Task: estimate the rev-vdW-DF2 result for the elementary step Ru(C2H5)Cl3(ads) + H(ads) → RuCl3(ads) + C2H6(ads) on the Al-terminated (100) surface of RuAl (remark: this method missed its lab check; a lower minimum lies just before the saddle).
Answer: barrier height from the separately adsorbed reactants 0.58 eV

Q: What does optB88-vdW//rev-vdW-DF2 give for the reaction CuO(hfac)* → CuO* + hfac* on Cu(111) (hfac: hexafluoroacetylacetonate) (remark: the same calculation in rev-vdW-DF2 missed its lab check)?
A: The activation energy from the adsorbed reactant is 0.93 eV.

Q: What does r²SCAN-D4/SMD//B3LYP-D4 give for aqueous-phase Si–F bond breaking induced by the OH⁻ ion in Si(SiH3)3–F (model cluster for halogen-etched silicon) (4 additional explicit water molecules, 1 M etchant, associative mechanism) (remark: this method missed its lab check; in ωB97M-V/SMD it lies below a neighboring minimum, so is no barrier from that side)?
A: The ΔG at 25 °C from the separated reactants to the first transition state (Si–O bond formation with hydrogen transfer) is 15.0 kJ/mol.

Q: What does ωB97M-V/SMD//B3LYP-D4 give for the reaction of HF with Si(OH)3–NHBH2 (model compound for SiBN) that cleaves the Si–N linkage in aqueous solution (3 additional explicit water molecules, 1 M etchant, associative mechanism) (remark: this method missed its lab check; ωB97M-V's Si-N barriers are far below those from measured etch rates)?
A: The gas-phase ΔEel part of the activation Gibbs energy at 25 °C is 3.5 kJ/mol, the solvation contribution to the Gibbs free energy of activation (implicit solvent, 25 °C) is 7.2 kJ/mol, the zero-point energy contribution to the Gibbs free energy of activation at 25 °C is 8.6 kJ/mol, the thermal enthalpy contribution to the Gibbs free energy of activation at 25 °C is -3.8 kJ/mol and the entropic component of the activation free energy (−TΔS, 25 °C) is 57.9 kJ/mol.